Simulation summary

At the r2SCAN level, an O atom (bonded to 4 In; 3.05 Å from the defect) at an O vacancy holding two H (charge +2; as one H on metal and a hydroxyl; the missing O was bonded to 4 In; nearest metals In at 2.0 Å, In at 2.1 Å, In at 2.7 Å, In at 2.8 Å and In at 3.8 Å) in amorphous In2O3 (remark: such values missed their lab check; a learned potential made the glass; the sign means little, as η is near 1) shows an electric quadrupole coupling constant C_Q of the O-17 nucleus of -2.23 MHz and a quadrupolar asymmetry parameter η_Q of 0.97.

At the optB88-vdW//rev-vdW-DF2 level, SiH3Br(ads) → SiH2Br(ads) + H(ads) on the Mo(111) surface (remark: the same calculation in rev-vdW-DF2 missed its lab check; it probably has a faster way to split) shows an energy barrier for the surface reaction from the adsorbed initial state of 0.02 eV and an apparent activation barrier, referenced to the gas-phase reactant of -1.98 eV.

According to r²SCAN+rVV10 with HSE06 band edges, a phosphorus interstitial (P_i) in molybdenite (MoS2) (#194) (with the pure elements as reservoirs) (remark: a lower state may be missing; not checked against measurements) has an E_form (E_F at midgap) of 2.89 eV and a preferred defect charge q with the electron chemical potential at mid-gap of -1 e.

According to ωB97X-D3(BJ), the reactant complex of the gas-phase protolysis Ir(acac)(CO)2 + HN(CH3)2 → Ir(N(CH3)2)(CO)2 + Hacac (singlet; Hacac: acetylacetone (enol), acac: acetylacetonate) has an iridium–oxygen distance for the bond that the reaction cleaves of 2.02 Å, a Mayer bond order of the Ir–O bond broken in the reaction of 0.46, a hydrogen–nitrogen distance for the bond that the reaction cleaves of 1.04 Å, a Mayer bond order of the H–N bond broken in the reaction of 0.89, an Ir–N distance (bond formed in the reaction) of 2.13 Å and an Ir–N Mayer BO (bond made in the reaction) of 0.48.

At the HSE06 level, Zn/Si co-substituted wurtzite GaN with cation-site fractions of 16.7% Zn and 16.7% Si (stress-free, one quasi-random Ga32Zn8Si8N48 cell) (remark: the same calculation in r2SCAN+rVV10 missed its lab check) shows a high-frequency dielectric constant perpendicular to the c axis of 4.99 and an ε∞ (E ∥ c) of 5.14.

According to r2SCAN, Al (Fm-3m) (in tension along [110], other stresses relaxed) has a lowest phonon frequency at 10% tensile strain (small-supercell wavevectors, translational modes excluded, negative if imaginary) of 1.29 THz.

At the r²SCAN+rVV10 level, perovskite BaTiO3 ((110) film clamped to the lattice of SrRuO3, space group Amm2, pseudocubic axes a ≤ b) (remark: this method missed its lab check; the cell is polar, so this may be a frozen ferroelectric's response; r2SCAN+rVV10 missed a lab check of how strain shifts anatase's soft mode) shows a soft-mode frequency (E ∥ a) of 204 cm^-1, a frequency of the b-polarised soft phonon of 204 cm^-1, a soft-mode frequency ω_s in the c direction of 131 cm^-1, a soft-mode fraction of the ionic dielectric tensor component ε_ion,aa of 0.11, a relative weight of the soft mode in the phonon part of the permittivity (E ∥ b) of 0.11 and a ratio of the soft-mode dielectric strength to the ionic permittivity along c of 0.97.

According to harmonic transition-state theory on optB88-vdW//rev-vdW-DF2, the reaction AlH3(N(CH3)3)* → AlH2(N(CH3)3)* + H* on Al-terminated θ-CuAl2(001) precovered with 8.2 Cl per nm² (1.46 nm² cell) (remark: the same calculation in rev-vdW-DF2 missed its lab check on clean surfaces' barriers; the saddle has no imaginary mode on a rigid slab; the surface itself rearranges; the layer rearranges into a higher form than its reference, and a lower one may exist; any barrier to entering the layer is left out; may be too fast, as any rise to the separated fragments isn't counted) has a log10 of the probability of reaction per impinging gas molecule at 300 °C, provided the layer does not block it of 0.0.

According to PBEsol, interstitial Mn in diamond-cubic Ge (Fd-3m) (in the lowest form on its migration path) (remark: the same calculation in r2SCAN missed its lab check) has a relaxation volume in charge state +2 with the Fermi level at the valence band maximum of 13.3 Å3 and a relaxation volume of the defect with charge +2, electron chemical potential at the CBM of 27.5 Å3.

According to r²SCAN+rVV10, acetone adsorbed on bare θ-TaN(0001), ending in Ta (coverage 1.12 per nm², intact) (remark: the surface is metastable, as it has a lower form) has a net atoms-in-molecules (Bader) charge on the adsorbate of -1.12 e and a change in surface work function due to the adsorbate of -0.86 eV.

According to CCSD(T)//ωB97X-D3(BJ), gaseous HfCl(NH3) (name: amminechlorohafnium) (remark: not checked against measurements; a ground state's spin is unsure; more diffuse functions might bind the anion more) has an adiabatic electron affinity E_ea of 0.26 eV and an anion VDE of 0.25 eV.

At the rev-vdW-DF2 level, the sublimation Zr2(C8H13O3)2(OiPr)6(s) → Zr2(C8H13O3)2(OiPr)6(g) (C8H13O3 has SMILES CC([O-])=CC(=O)OC(C)(C)C) (molecular crystal, space group P-1, 2 formula units per primitive cell) (remark: this method missed its lab check on differences between like compounds; this functional's sublimation energies depend on the pseudopotentials) shows a static sublimation energy without vibrational contributions of 184.5 kJ mol⁻¹, a sublimation enthalpy ΔH_sub at 298 K of 181.5 kJ mol⁻¹, an intermolecular cohesive energy (molecules fixed in their crystal conformation) of 190.7 kJ mol⁻¹ and a molecular relaxation energy (gas-phase minimum minus isolated molecule at its crystal geometry) of -6.3 kJ mol⁻¹.

According to LAK, A15 Mo3Pt (r2SCAN structure) (remark: the lattice has imaginary phonons at 295 K in one or more functionals) has a ρλ at constant λ of 9.72 ×10⁻¹⁶ Ω m².

At the PBE0-D3(BJ) level, gaseous Mg(SMe)2 shows a magnitude of the dipole moment of 1.61 D, a HOMO level of -6.59 eV, a theoretical ΔE_HOMO-LUMO of 5.28 eV, a zero-point vibrational correction of 203.8 kJ mol⁻¹, a standard molar entropy at 298 K of 398 J/(mol K) and an ω of the strongest IR band (harmonic) of 552 cm^-1.

At the PBEsol on r²SCAN geometries level, an added Ni atom in a-SiN:H (H content 20 at.%) (Fermi level at mid-gap) (remark: not checked against measurements; the glass is a bond-switching model) shows a ground-state charge state of 0.00 e.

According to transition-state theory with Eckart tunneling on r²SCAN-D4//ωB97X-D3(BJ), the ligand-exchange pathway from Ga(CH3)3 + SiH2I2 to Ga(CH3)2I + SiH2ICH3 in the gas phase (remark: not checked against measurements) has a log10 k at 100 °C (high-pressure limit, k in cm³ molecule⁻¹ s⁻¹) of -27.1, a log10 k at 200 °C (high-pressure limit, k in cm³ molecule⁻¹ s⁻¹) of -24.5, a log10 k at 300 °C (high-pressure limit, k in cm³ molecule⁻¹ s⁻¹) of -22.8 and a log10 k at 400 °C (high-pressure limit, k in cm³ molecule⁻¹ s⁻¹) of -21.6.

According to r2SCAN, an O atom (neighbours Ga at 1.84 Å (which has 4 O), Zn at 2.04 Å (4 O), Zn at 2.06 Å (4 O), In at 2.20 Å (6 O); 3.68 Å from the defect) at an O vacancy (charge +2; the missing O was bonded to 2 In, 1 Ga and 1 Zn; nearest metals In at 2.0 Å, Zn at 2.2 Å, Ga at 2.3 Å, In at 2.7 Å and Zn at 3.3 Å) in amorphous phase of In-Ga-Zn-O with 1:3:6 cation stoichiometry (remark: such values missed their lab check; a learned potential made the glass; includes a lasting rearrangement of the glass) has an electric quadrupole coupling constant C_Q of the O-17 nucleus of -3.28 MHz and a quadrupolar asymmetry parameter η_Q of 0.53.

At the r2SCAN level, a Zn atom (bonded to 4 O at 1.93 to 2.01 Å) in amorphous phase of In-Ga-Zn-O with 1:1:2 cation stoichiometry (defect-free, quenched sample 6) (remark: such values missed their lab check; a learned potential made the glass) shows a C_Q(⁶⁷Zn) of 23.3 MHz and a quadrupolar asymmetry parameter η_Q of 0.47.

At the HSE06 level, a platinum dopant on a gallium site (PtGa) in gallium nitride (GaN) (net spin 2 μB at charge +1 and 3 μB at charge 0) (remark: from an extrapolated curve; such barriers missed their lab check, and real ones can be far lower) shows a classical barrier for hole capture at charge state 0 (configuration-coordinate diagram) of 0.12 eV.

At the optB88-vdW//r²SCAN+rVV10 level, an inhibitor layer of (dimethylamino)trimethylsilane (bound by SiMe3(NMe2) + H* → SiC3H9* + C2H7N) on ZnO(0001) (wurtzite, hydroxylated, bridging OH 5.6/nm²) (1.44 nm² cell) (remark: r2SCAN+rVV10 missed its lab check on layers' densities and losses; this layer may not form) shows an areal density at saturation (limit: no sites left, or further molecules bound more than 0.5 eV less strongly than the first) of 2.8 molecules per nm².

According to r²SCAN+rVV10, a gain peak (mostly the antisymmetric deformation of CH3 bonded to C) in the infrared difference spectrum (after less before, reacting groups only, field normal to the surface, 20 cm-1 line width) of the step Hf(NEtMe)4 → Hf(NEtMe)3* + NEtMe* on bare β-Si3N4(0001) (1.5 nm² cell) (remark: such values missed their lab check in r2SCAN+rVV10; the product may have lower forms) has a harmonic normal-mode frequency of 1479 cm^-1.

At the rev-vdW-DF2 level, H transfer from adsorbed CH2NH2 to the Si/Ti-terminated C54-TiSi2(131) surface (unit cell with a < b < c) to give CH2NH* and H* (remark: this method missed its lab check) shows an energy barrier for the surface reaction from the adsorbed initial state of 0.93 eV.

At the optB88-vdW//r²SCAN+rVV10 level, the reaction Ru(EtCp)2 → C14H17Ru* + H* (by C-H scission; Ru(EtCp)2 = bis(ethylcyclopentadienyl)ruthenium) at a full inhibitor layer of 2,2,6,6-tetramethyl-3,5-heptanedione (enol) (bound by Hthd → C11H19O2* + ½ H2; 1.9 per nm²) on bare Ru(0001) surface (1.57 nm² cell) (remark: not checked against measurements; an unconfirmed saddle) shows a transition-state energy relative to the separated reactants of 1.07 eV, an activation barrier from the adsorbed state of 1.88 eV and a ΔE‡ shift of the TS level by the inhibitor (inhibited − uninhibited, best site on each) of 2.75 eV.

At the r2SCAN level, N_O in amorphous In-Zn oxide (In:Zn = 1:3) (at an O site originally bonded to Zn at 1.92 Å, Zn at 2.15 Å, In at 2.17 Å, In at 2.43 Å) (remark: a learned potential made the glass; not checked against measurements, and a related check on crystals missed; a single hole may be bound too weakly; one site in one model; includes a lasting rearrangement of the glass) shows a donor level (+1/0) below E_c of 0.62 eV, an acceptor level (0/-1) below E_c of 0.57 eV, a donor level (+1/0) above E_v of 0.34 eV and an acceptor level (0/-1) above E_v of 0.40 eV.

According to r²SCAN+rVV10//rev-vdW-DF2, the reaction Rh(MeCp)(chd)* → Rh(cyclo[C(CH2)CHCHCHCH])(chd)* + H* on Rh(111) (chd: 1,3-cyclohexadiene) (remark: this method puts whole depositions too far uphill; the slab's lower magnetic state isn't used) has a reaction energy relative to isolated adsorbed species, without coadsorbate interactions of -2.54 eV.

According to ωB97X-D3(BJ), the AlH(CH3)2 + SiH2I2 → AlH(CH3)I + SiH2ICH3 TS (ligand exchange, gas phase) (singlet path) has a bond-forming Si···C distance of 2.17 Å and a Mayer bond order between the bond-forming Si and C atoms of 0.64.

At the ωB97M-V//ωB97X-D3(BJ) level, gaseous Bi(OMe) (name: methoxobismuth) (remark: not checked against measurements) shows an IE_v of 7.68 eV, an adiabatic ionization potential of 7.60 eV, an electron affinity (vertical) of 1.16 eV, an adiabatic electron affinity E_ea of 1.33 eV and an anion VDE of 1.34 eV.

At the HSE06-D3(BJ)//r²SCAN+rVV10 level, the reaction O-[C3H9Si]* + SiH2(NEt2)2 → O-SiH2(NEt2)* + [C3H9Si]NEt2 (SiH2(NEt2)2 = bis(diethylamino)silane) at a full inhibitor layer of (dimethylamino)trimethylsilane (bound by SiMe3(NMe2) + H* → SiC3H9* + C2H7N; 2.8 per nm²), less one molecule per cell, on a-SiO2 with a surface OH coverage of 4.1 per nm² (1.45 nm² cell) (remark: not checked against measurements; one patch of a glass that a learned potential made; the slab has a lower form) shows an energy of the adsorbed products relative to the separated reactants of 0.21 eV and a ΔE_r for non-interacting reactants going to non-interacting products of 0.11 eV.

According to HSE06 on r²SCAN+rVV10 geometries, a free-standing (101) slab of polar orthorhombic (Pca21) Hf0.5Zr0.5O2 with 5 cation layers (polar axis c, Hf and Zr in alternate planes, bare) (remark: not checked against measurements; it may have no barrier to the lower form; only metastable; the k-mesh can miss a band edge) has an EA (bulk band edge, positive polar face) of 1.28 eV and an EA (bulk band edge, negative polar face) of 2.36 eV.

At the RPBE//rev-vdW-DF2 level, SiHF(ads) → SiF(ads) + H(ads) on Si-terminated IrSi(011) (axes b < a < c) shows an energy barrier for the surface reaction from the adsorbed initial state of 0.47 eV.

According to ωB97M-V/C-PCM//B3LYP-D4, the hydrolysis of the Si–F bond in Si(SiH3)3–F (a cluster model of halogen-etched silicon) in aqueous solution (3 further explicit waters, in pure water, associative path) (remark: this method missed its lab check; in ωB97M-V/SMD it lies below a neighboring minimum, so is no barrier from that side) has a first transition-state Gibbs energy referenced to infinitely separated reactants (silicon–oxygen bond formation and 2 hydrogen transfers, 25 °C) of 83.1 kJ mol⁻¹.

At the HSE06 level, a nickel interstitial (Ni_i) in scandium aluminum nitride (ScAl7N8) (#8) (an ordered alloy, with the pure elements as reservoirs) (remark: a lower state may be missing; a hybrid suits this metal reservoir poorly; not checked against measurements) shows an E_form (E_F at midgap) of 3.40 eV, a preferred defect charge q with the electron chemical potential at mid-gap of 1 e, a defect formation energy at the valence band maximum (q = +2) of -1.30 eV, a defect formation energy at the valence band maximum (q = +1) of 0.71 eV, a defect formation energy at the valence band maximum (q = 0) of 3.80 eV and a defect formation energy at the valence band maximum (q = -1) of 8.84 eV.